Simulation summary

When Si8C5Ge3 (Cm, No. 8) (+2.4% strain applied along the [001] axis) is calculated with PBEsol, the average DOS within approximately ±0.4 eV of the Fermi level is 0.157 states/eV per atom, the energy relative to the unstrained structure is 5.354 meV per atom and the uniaxial stress (tension positive) is 5.204 GPa.
We ran r2SCAN on TiMoSi4 (P2/c) and found that its average DOS within approximately ±0.4 eV of the Fermi level is 0.365 states/eV per atom.
We ran PW91 on Fe5CuSe6 (R-3) (+1.5% biaxial strain in the (0001) plane) and found that its average DOS within approximately ±0.4 eV of the Fermi level is 0.984 states/eV per atom, its spin polarisation near the Fermi level is -36.35 % and its largest local magnetic moment (spin contribution) is 2.557 μ_B.
We ran MS2 on the cobalt gallium germanide Co4GaGe3 (Pmc2_1, No. 26) and found that its average DOS within approximately ±0.4 eV of the Fermi level is 0.721 states/eV per atom.